Simulation summary

We ran HSE06 on r2SCAN geometries on a hydroxyl's H at interstitial H (charge -1; with two electrons trapped on metals) in non-crystalline In–Ga–Zn oxide with [In]:[Ga]:[Zn] = 1:4:1 (remark: such values missed their lab check, which had only other elements; a learned potential made the glass; some sites may ionize in a larger cell; some sites aren't minima in HSE06; most sites include a lasting rearrangement of the glass; most sites are probably less stable than at charge +1) and found that its magnitude of the ²H NQCC C_Q, 4-site average for O–H groups bound through O to 1 In and 2 Ga is 0.224 MHz and its size of the quadrupole coupling C_Q of ²H (mean over the 4 sites where its O is bonded to 1 In, 1 Ga and 1 Zn) is 0.270 MHz.
We ran LDA on antipolar orthorhombic (Pbca) ZrO2 with Nd on 6.25% of the cation sites and compensating vacancies on 1.56% of the O sites (clamped to the polar phase's (111) plane at -2% biaxial strain, in its own lowest orientation, one quasi-random Zr30Nd2O63 cell) (remark: not checked against measurements) and found that its minimum pseudocubic lattice parameter is 4.977 Å, its median of the three pseudocubic lattice parameters is 5.028 Å and its longest pseudocubic axis is 5.193 Å.
We ran B3LYP-D4/C-PCM with no outer waters on [Cu(C2H6O2)(H2O)2]+ (solvent: water) (distorted T-shaped, singlet, ligand bound by 1 alcohol OH, protonated at alcohol O and coordinated alcohol O; ligand, in any protonation state: ethylene glycol) and found that its r(Cu–OH), ligand alcohol is 2.257 Å, its minimum Cu–O(H2O) bond distance is 1.956 Å and its longest Cu–O(aqua) distance is 1.967 Å.
We ran LAK with a full core hole on r2SCAN geometries on an O atom (neighbours Zn at 2.02 Å (which has 4 O), In at 2.12 Å (5 O), Zn at 2.16 Å (5 O), In at 2.19 Å (4 O); 2.85 Å from the defect) at an O vacancy (charge 0; the missing O was bonded to 2 In and 1 Zn; nearest metals Zn at 1.6 Å, In at 1.7 Å, In at 1.8 Å, In at 3.3 Å and Zn at 3.6 Å) in amorphous In-Zn oxide (In:Zn = 1:2) (1 eV broadening, energy scale calibrated to ZnO's measured peak) (remark: such values missed their lab check; a learned potential made the glass) and found that its onset energy of the oxygen K-edge NEXAFS spectrum at the 0.25 Mb level is 531.12 eV, its O K-edge XAS centroid (528–548 eV) is 538.36 eV, its X-ray absorption peak energy Ep (O K edge, 1st of 5 peaks) is 532.2 eV, its O K-edge absorption peak energy (2nd of 5 peaks) is 534.2 eV, its O K-edge absorption peak energy (3rd of 5 peaks) is 537.1 eV and its O K-edge NEXAFS peak position (4th of 5) is 540.8 eV.
We ran PBEsol on HSE06 geometries on the (C_{O}–La_{Al}) defect complex in corundum (Al2O3) (charge -1, spin 1/2, about C1 symmetry) and found that its net unpaired spin on all aluminum atoms combined is 0.04 electrons, its net unpaired spin on all carbon atoms combined is 0.70 electrons, its net unpaired spin on all lanthanum atoms combined is 0.10 electrons and its net unpaired spin on all oxygen atoms combined is 0.16 electrons.
We ran r²SCAN on Ta migration by the interstitial mechanism in ZrSi2 (space group Cmcm) (axes c < a < b) (remark: not checked against measurements) and found that its activation energy for migration in the [100] direction is 2.11 eV, its migration energy in the (010) plane is 2.23 eV, its upper-bound activation energy for migration in three dimensions is 5.24 eV and its highest saddle-point energy along the Ta diffusion path relative to bulk Ta is 4.72 eV.
When CH3OH adsorbed on Ru(0001) precovered with 2,4-dimethylpentadienyl at 1.3 per nm² (1.59 nm² cell, dmpd: 2,4-dimethylpentadienyl) is calculated with optB88-vdW//rev-vdW-DF2 (remark: the same calculation in rev-vdW-DF2 missed its lab check on clean surfaces), the adsorption energy, with more negative values meaning stronger binding is -0.65 eV.
When the reaction Rh(hfac)(CO)2* → Rh(CF3C(O)CC(CF3)O)(CO)2* + H* on Rh(111) precovered with 10.2 Si per nm² (1.57 nm² cell, hfac: hexafluoroacetylacetonate) is calculated with harmonic transition-state theory on rev-vdW-DF2 (remark: this method missed its lab check on clean surfaces' barriers; the barrier may be too high, as the path starts above the reactants' lowest state; the surface itself rearranges; may be too fast, as any rise to the separated fragments isn't counted), the common logarithm of the reaction probability per molecule striking the surface from the gas at 300 °C is 0.0.
We ran PBE0-D3(BJ)//ωB97X-D3(BJ) on the gas-phase protolysis MoO2Br2 + CH3CH2OH → MoO2(CH3CH2O)Br + HBr (remark: the same calculation in ωB97M-V missed its lab check on activation energies) and found that its 298 K activation enthalpy for the singlet channel measured from the separated-reactant asymptote is 22.8 kJ/mol.
When the (Ba_{Hf}–Si_{Hf}) defect complex in monoclinic HfO2 (space group #14) (charge -2, atom: Si with 5 O at 1.65 to 1.89 Å, part of the defect) is calculated with PBEsol ΔSCF on r2SCAN geometries (remark: such values missed their lab check; the frozen core may make Si's shifts 10 to 20% too large), the Si 2p BE shift referenced to the silicon-on-hafnium defect with charge 0 is -0.45 eV.
When In_Hf defect near the interface between amorphous HfO2 and the amorphous InGa3Zn2O8 beneath it (5.7 Å into the amorphous HfO2 from interface 1, at a site bonded to 7 O) is calculated with HSE (remark: one site in one model; shallow levels aren't counted), the energetically favored charge state with the Fermi level at the top of the valence band of amorphous InGa3Zn2O8 is 1 e and the thermodynamically stable charge state for EF at the a-InGa3Zn2O8 CBM is -1 e.
We ran LAK on r2SCAN geometries on a Zn atom (bonded to 3 O and 1 H; to 4 O without the defect; 1.82 Å from the defect) at an O vacancy holding one H (charge +1; as H on metal; the missing O was bonded to 2 Ga and 1 Zn; nearest metals Zn at 1.9 Å, Ga at 2.0 Å, Ga at 2.4 Å, Zn at 3.2 Å and Ga at 3.3 Å) in amorphous Ga-Zn-O with Ga:Zn = 1:2 (remark: such values missed their lab check; a learned potential made the glass) and found that its ⁶⁷Zn quadrupolar coupling constant C_Q is -25.8 MHz.